Computed values

aqueous Y-O scission with H3PO4 as the etching species (YCl2(H2O)-OY(OH)2(H2O) cluster for Y2O3), 3 additional explicit water molecules, 1 M etchant, alternative to the lowest pathway found, incoming group binds to the metal first by LC-ωPBE-D3(BJ)/SMD//B3LYP-D4 (remark: this method missed its lab check; the metal has fewer neighbors than in many solids, so may react far more easily than its film; the metal may hold too few waters; ωB97M-V's barriers on metals are below measured ones; forms with a further bridge, which can be much lower, were left out) -> Gibbs energy barrier at 25 °C (largest rise from the reactants or any minimum reached first) 48.2 kJ/mol
the reaction Al(CH3)2Cl* → Al(CH3)2* + Cl* on Al-terminated γ-TiAl(110) precovered with 6.6 I per nm², 1.37 nm² cell by harmonic transition-state theory on optB88-vdW//rev-vdW-DF2 (remark: the same calculation in rev-vdW-DF2 missed its lab check on clean surfaces' barriers; the surface itself rearranges; the layer rearranges into a higher form than its reference, and a lower one may exist; may include a further rebuilding of the surface; any barrier to entering the layer is left out; may be too fast, as any rise to the separated fragments isn't counted) -> log10 of the reaction probability per collision from the gas (300 °C, if the layer doesn't block it) -3.6
4H-SiC in P63mc, Cl on C's site next to interstitial F, 4H polytype, charge -1, spin 1/2, on the hexagonal site of C, about C1 symmetry, nucleus: Si with 4 C at 1.85 to 1.88 Å, 2.65 Å from the atom with the most spin by hybrid DFT (HSE06) (remark: the isotropic part lacks core polarization) -> principal ²⁹Si hyperfine value (smallest in size) -42.2 MHz, principal ²⁹Si hyperfine value (middle in size) -42.6 MHz, principal ²⁹Si hyperfine value (largest in size) -46.3 MHz
gaseous ReCl2, name: rhenium dichloride by binary-encounter-Bethe (BEB) theory on G0W0 levels//ωB97X-D3(BJ) (remark: not checked against measurements) -> total electron-impact ionization cross section at 70 eV 12.8 Å², total electron-impact ionization cross section at 100 eV 12.2 Å², total electron-impact ionization cross section at 200 eV 9.45 Å², total electron-impact ionization cross section at 500 eV 5.45 Å², total electron-impact ionization cross section at 1000 eV 3.28 Å²